DFT results

[PBEsol+DMFT] cubic MnFe₂Ga [Fm-3m] (remark: not the ground state): largest long-lived d-shell local moment in the paramagnetic state = 2.478 μ_B, instantaneous d-shell moment (maximum over sites) = 2.891 μ_B
[DFT-PBEsol] orthorhombic Cd₂HgS₂Te [Imm2], +3% biaxial strain in the (010) plane: lowest zone-center optical phonon frequency (negative if imaginary) = 29.51 cm-1
[optPBE-vdW] cubic Sr₆SnSiO₂ [Fm-3m]: volume = 26.8 Å³/atom
[DFT-r2SCAN] rhombohedral La₂RuAlO₆ [R-3]: lattice parameter a = 5.554 Å, lattice constant c = 13.12 Å, ρ_calc = 7.131 g/cm^3, average nearest-neighbor distance ⟨d_NN⟩ = 2.018 Å, mean interatomic distance between lanthanum and its 9 nearest neighbouring atoms = 2.633 Å
[DFT-r2SCAN] Sc3GaAlN5 [R3m], -3% uniaxial strain along [0001]: lattice parameter a = 3.338 Å, lattice constant c = 39.86 Å, ρ_calc = 3.906 g/cm^3, average nearest-neighbor distance ⟨d_NN⟩ = 1.988 Å, minimum first-shell distance around N = 1.860 Å, first-shell N bond distance (max.) = 2.085 Å
[DFT-PBEsol] tetragonal Mn₅Fe₃N₂ [I4/mmm] (remark: doubtful): Mn₄N–Fe₄N mixing energy (Pm-3m endmembers as reference) = 17.18 meV atom⁻¹, ν (Hill average) = 0.246, polycrystalline P-wave velocity = 7.493 km s⁻¹, polycrystalline transverse sound velocity = 4.352 km s⁻¹, elastic-constant Debye temperature T_D = 670.6 K
[DFT-r2SCAN] tetragonal MgSr₂Zn [P4/mmm]: mean density of states in a window of roughly ±0.2 eV centred on E_F = 0.729 states/eV per atom, average electron speed at the Fermi level = 4.377 10⁵ m/s, orientationally averaged unscreened plasma frequency = 4.271 eV, intraband plasma frequency ω_p (E ∥ ab) = 4.379 eV, c-axis Drude plasma frequency = 4.046 eV, ρ × λ (directional average) = 16.22 10⁻¹⁶ Ω m²
[HSE06+D3(BJ)] AsOF [Pna21], +2% uniaxial strain along [001] (remark: without LO-TO splitting): highest Γ-point phonon frequency = 837 cm-1
[DFT-r2SCAN] orthorhombic RhIn₂ [Cmc2₁], -1.5% uniaxial strain along [001]: volume = 22.1 Å³/atom
[DFT-PBEsol] rhombohedral BaTiS₃ [R-3c]: lowest zone-center optical phonon frequency (negative if imaginary) = -78.49 cm-1
[WC] monoclinic Cd₂Ge₂AsP₃ [C2]: enthalpy of formation = -0.09 eV/atom
[DFT-HSE06] tetragonal NiGe [P4/nmm], -3% biaxial strain in the (110) plane (remark: without LO-TO splitting): highest Γ-point phonon frequency = 330 cm-1